{"formula": "InY3N4", "sg": "R-3m", "case": "Cd_{Y} defect (site 1 of 2), on 1 of 12 sublattice sites", "xc": "PBEsol", "substitution energy [eV]": 5.53}
{"formula": "zinc blende BSb", "case": "Zn at the B position, 1/27 substitution", "xc": "PET-OMat-S+D3(BJ) (machine-learned potential)", "substitution energy [eV]": 0.84}